DFT results

r²SCAN+D3(BJ) predicts that NbPtSe2Te2 in No. 6 has an energy of formation of -0.48 eV per atom.